{"compound": "hexagonal Laves phase Os2Zr", "system": "neutral vacancy on the Os sublattice (6-fold site), supercell of 36 atoms", "method": "DFT-r2SCAN", "electronic density of states near the Fermi level (within about 0.4 eV) [states/eV per atom]": 0.859}
{"compound": "CuO2Zn", "space_group": "R3m", "system": "In incorporated on the Zn sublattice, doped with 25% indium", "method": "DFT-r2SCAN", "electronic density of states near the Fermi level (within about 0.4 eV) [states/eV per atom]": 0.463}
{"compound": "Sn2Si3C4Ge", "space_group": "Cm", "system": "neutral C vacancy (site 2 of 4), 30-atom cell", "method": "AM05", "electronic density of states near the Fermi level (within about 0.4 eV) [states/eV per atom]": 0.237}
{"compound": "C3GeSi4", "space_group": "P-43m", "system": "N incorporated on the C sublattice, doped with 16.7% nitrogen", "method": "PBE+D3", "electronic density of states near the Fermi level (within about 0.4 eV) [states/eV per atom]": 0.075}
{"compound": "Cd3Nb2P4", "space_group": "P-43m", "system": "Mg incorporated on the Cd sublattice, 1 out of 12", "method": "DFT-PBEsol", "electronic density of states near the Fermi level (within about 0.4 eV) [states/eV per atom]": 0.562}
{"compound": "Zr2AlN", "space_group": "P63/mmc", "system": "B substituting for N, 1 in 8", "method": "DFT-PBE", "electronic density of states near the Fermi level (within about 0.4 eV) [states/eV per atom]": 0.380}
{"compound": "PdPtSi", "space_group": "Amm2", "method": "DFT-PBEsol", "electronic density of states near the Fermi level (within about 0.4 eV) [states/eV per atom]": 0.208}
{"compound": "Nb2PdS5Se", "system": "2D sheet", "method": "DFT-PBE", "electronic density of states near the Fermi level (within about 0.4 eV) [states/eV per atom]": 0.188, "enthalpy of mixing from the two-dimensional end members PdNb2S6 and PdNb2Se6 of the same structure type [meV per atom]": 3.055}